optB88-vdW//rev-vdW-DF2 run on cyclo[C(CHCH3)CHCHCHCH] adsorbed on Ni/Si-terminated NiSi(111) (remark: the same calculation in rev-vdW-DF2 missed its lab check on binding energies) finished: harmonic free energy of adsorption at 10 Pa (200 °C) = -0.88 eV, harmonic free energy of adsorption at 10 Pa (300 °C) = -0.59 eV, harmonic free energy of adsorption at 10 Pa (400 °C) = -0.29 eV
RPBE//rev-vdW-DF2 run on Al(CH3CH(CH3)O)(N(CH3)2)2 adsorbed on Al-terminated γ-TiAl(110) (remark: the same calculation in rev-vdW-DF2 missed its lab check on binding energies) finished: harmonic free energy of adsorption at 10 Pa (200 °C) = 0.48 eV, harmonic free energy of adsorption at 10 Pa (300 °C) = 0.84 eV, harmonic free energy of adsorption at 10 Pa (400 °C) = 1.19 eV